Simulation summary

Crystal & Symmetry & Case & Theory & Seebeck coefficient S at T = 600 K and doping concentration 1e+18 cm⁻³ [μV/K] & Seebeck coefficient S at T = 600 K and doping concentration 1e+19 cm⁻³ [μV/K] & Seebeck coefficient S at T = 600 K and doping concentration 1e+20 cm⁻³ [μV/K] & Seebeck coefficient S at T = 600 K and doping concentration 1e+21 cm⁻³ [μV/K] \\
\hline
K3ZnH5 & I4/mcm & electrons in the conduction band & HSE06 with spin–orbit coupling & -652 & -454 & -260 & -96 \\
orthorhombic perovskite CaHfS3 & - & hole transport & r2SCAN with spin–orbit coupling & 556 & 362 & 196 & 97 \\